AuSb8 (P-3m1) was studied in a learned potential, where its height above the crystal of the lowest other structure that a search finds, as a learned potential alone relaxes both equals -14 meV per atom.